First-principles data

[LDA (VWN)] Cr₂CN (space group P4/mmm, No. 123): net magnetic moment = 0.0 μB/atom
[PBE] CoFeB₂ (space group Pmn2₁, No. 31), under biaxial strain of +1.5% in the (001) plane: net magnetic moment = 0.3 μB/atom